1. Ba3Ni2O5 (space group Cmce): r²SCAN+U energy of formation -2.1 eV/atom
2. W3S7 (space group P1): r²SCAN+rVV10 energy of formation -0.8 eV/atom
3. K3NaAg4(NO3)4F4 (space group Pm): DFT (r2SCAN) energy of formation -1.0 eV/atom
4. BiFe3O6 (space group P2_12_12_1): r²SCAN+U+rVV10 energy of formation -1.5 eV/atom
5. FeCo3 (space group Immm): DFT (r2SCAN) energy of formation -0.1 eV/atom
6. CoIrBe2 (space group Fm-3m), no spin: DFT (r2SCAN) energy of formation -0.4 eV/atom
7. K2FeTe2 (space group Ibam): DFT (r2SCAN) energy of formation -0.9 eV/atom
8. Pb3Fe4O9 (space group R-3): r²SCAN+U energy of formation -1.4 eV/atom
9. K2LiSb3O9 (space group C2/c): DFT (r2SCAN) energy of formation -1.7 eV/atom
10. Ti3CrN (space group Pm-3m): DFT (r2SCAN) energy of formation -0.8 eV/atom
11. Be3WMo2N6 (space group Cm): DFT (r2SCAN) energy of formation -0.7 eV/atom
12. Fe3Ni2Cu3 (space group P4mm): DFT (r2SCAN) energy of formation 0.0 eV/atom